According to ωB97X-D3(BJ), the transition state of the gas-phase oxidative addition MoCp2 + CH3OH → MoH(CH3O)Cp2 (triplet path) has a length of the breaking O–H bond of 1.64 Å, a Mayer bond order of the scissile oxygen–hydrogen bond of 0.17, a Mo-O distance (forming bond) of 2.60 Å, a Mayer bond order of the incipient Mo···O bond of 0.36, a Mo-H distance (forming bond) of 1.69 Å and a Mayer bond order of the incipient Mo···H bond of 0.69.
At the RPA@PBEsol//r²SCAN+rVV10 level, the reaction O(surface) + 2 HF(g) → 2 F(surface) + H2O(g) on initially bare amorphous Al2O3, after replacing 7.2 O per nm² by 2 F each (1.11 nm² cell) (remark: not checked against measurements; a rebuilt layer, which a real surface needn't reach; one patch of a glass that a learned potential made; the slab may be too thin) shows a mean energy change of the reaction on going from zero to this coverage of -1.85 eV.
According to rev-vdW-DF2//r²SCAN+rVV10, the reaction HF(g) → F(surface) + 1/2 H2(g) on Mo(100) slab, initially bare, with F surface coverage of 5.1 atoms per square nanometre (0.79 nm² cell) (remark: r2SCAN+rVV10 missed its lab check; r2SCAN+rVV10's magnetism here may be an artefact) has a mean energy change of the reaction on going from zero to this coverage of -1.63 eV.
According to r²SCAN-D4//ωB97X-D3(BJ), the gas-phase ligand exchange IrCp(CO)2 + AlCl3 → IrCl(CO)2 + AlCpCl2 (remark: not checked against measurements; one step's saddle wasn't found in DFT) has a relative enthalpy ΔH of the singlet TS in step 2 of 2 at 298 K (separated reactants as zero) of 17.6 kJ mol⁻¹.
At the transition-state theory on optB88-vdW//r²SCAN+rVV10 level, the reaction O-H* + Ru(EtCp)2 → O-Ru(EtCp)* + EtCpH (Ru(EtCp)2 = bis(ethylcyclopentadienyl)ruthenium) at a full inhibitor layer of butanethiol (bound by BuSH + OH* → C4H9S* + H2O; 3.0 per nm²), less one molecule per cell, on hydroxylated m-ZrO2(-111) slab carrying 4.5 bridging OH per nm² (1.33 nm² cell, gas at 10 Pa) (remark: not checked against measurements; from a constrained structure, not a true saddle; with estimated vibrations) shows an Arrhenius activation energy of the reaction from the adsorbed state at 250 °C of 2.42 eV, a log10 of the forward rate constant from the adsorbed state (s⁻¹) at 250 °C of -10.8 and a log10 of the reactive sticking coefficient at 250 °C of -17.2.
At the transition-state theory on r²SCAN+rVV10 level, the reaction O-H* + RuCpEt(CO)2 → O-Ru(C5H5)(CO)2* + C2H6 (RuCpEt(CO)2 = dicarbonyl(cyclopentadienyl)(ethyl)ruthenium) on amorphous Ta2O5 with 4.7 OH per nm² (1.27 nm² cell, gas at 10 Pa) (remark: this method missed its lab check on sticking probabilities; one patch of a glass that a learned potential made; the slab has a lower form) shows an Arrhenius activation energy of the reaction from the adsorbed state at 250 °C of 1.02 eV, a log10 of the frequency factor for reaction of the adsorbed molecule in s⁻¹ at 250 °C of 12.5, a log10 of the forward rate constant from the adsorbed state (s⁻¹) at 250 °C of 2.7, a log10 of the rate constant of the reverse reaction in s⁻¹ at 250 °C of -2.6 and a log10 of the reactive sticking coefficient at 250 °C of -5.6.
According to scalar-relativistic CCSD(T), a neutral Ar atom interacting with a neutral Cs atom in vacuum (lowest electronic state found, head-on collision, by centre-of-mass energy) (remark: not checked against measurements) has a distance of closest approach r_0 at E = 1 eV of 2.654 Å, a distance of closest approach r_0 at E = 3 eV of 2.322 Å, a distance of closest approach r_0 at E = 10 eV of 1.938 Å, a distance of closest approach r_0 at E = 30 eV of 1.571 Å, a distance of closest approach r_0 at E = 100 eV of 1.191 Å and a distance of closest approach r_0 at E = 300 eV of 0.878 Å.
At the rev-vdW-DF2 level, CCH2CHC on Ir(211) shows an adsorbate net charge from Bader charge analysis of -0.54 e, a Δφ on adsorption at 1.09 nm² per adsorbate of -0.52 eV and a highest harmonic wavenumber of the adsorbate of 2992 cm^-1.
At the r²SCAN+rVV10//rev-vdW-DF2 level, the reaction CH3CCHC(CH2)O* → CH3CCHCCH2* + O* on Si-terminated NiSi2(111) (remark: the same calculation in rev-vdW-DF2 missed its lab check; the barrier may be too low, as DFT didn't follow the whole path) shows an activation energy from the adsorbed reactant of 1.00 eV.
At the HSE06 level, a vacancy of Ge in diamond-cubic Ge (Fd-3m) (net spin 1 μB at charge -3 and 0 μB at charge -4) shows a mass-weighted structural difference ΔQ = (Σ m_i ΔR_i²)^½ between charge states -3 and -4 of 1.98 amu^½ Å and a maximum atomic displacement between charge states -3 and -4 of 0.09 Å.
According to RPBE on r²SCAN+rVV10 geometries, one platinum atom on an unsupported, defect-free monolayer of 1T-PtSe2 (remark: not checked against measurements) has a trans-sheet penetration energy barrier measured from the as-landed position of 1.54 eV.
According to optB88-vdW//rev-vdW-DF2, loss of one H atom from adsorbed SiH3I to the surface, forming SiH2I* and H*, on Si-terminated CoSi2(111) (remark: the same calculation in rev-vdW-DF2 missed its lab check; the saddle is mainly another motion than the bond's breaking) has an activation energy from the adsorbed reactant of 0.38 eV and an energy of the activated complex relative to the reactant in the gas phase of -0.07 eV.